First-principles data

the gas-phase protolysis Sb(N(CH3)2)3 + CH3OH → Sb(N(CH3)2)2(CH3O) + HN(CH3)2 was studied in r²SCAN-D4//ωB97X-D3(BJ), where its enthalpy change of the reaction at 298 K equals -35.4 kJ mol⁻¹.
the gas-phase oxidative addition Rh(hfac)(CO) + HCl → RhH(hfac)Cl(CO) (hfac: hexafluoroacetylacetonate) was studied in ωB97M-V//ωB97X-D3(BJ) (remark: this method missed its lab check on transition metals' reaction enthalpies), where its enthalpy change of the reaction at 298 K equals -106.3 kJ mol⁻¹, its ΔG$_r$ at 1 bar and 100 °C equals -52.2 kJ mol⁻¹, its ΔG$_r$ at 1 bar and 200 °C equals -37.4 kJ mol⁻¹, its ΔG$_r$ at 1 bar and 300 °C equals -22.6 kJ mol⁻¹ and its ΔG$_r$ at 1 bar and 400 °C equals -8.0 kJ mol⁻¹.
Within r²SCAN-D4//ωB97X-D3(BJ), the homogeneous gas-phase protolytic reaction between SiF(CH$_3$)$_3$ and HF producing SiF$_2$(CH$_3$)$_2$ and CH$_4$ is found to have an enthalpy change of the reaction at 298 K of -162.9 kJ mol⁻¹.
the gas-phase ligand exchange BH2CH3 + SiH4 → BH3 + SiH3CH3 was studied in r²SCAN-D4//ωB97X-D3(BJ) (remark: not checked against measurements), where its enthalpy change of the reaction at 298 K equals 18.1 kJ mol⁻¹.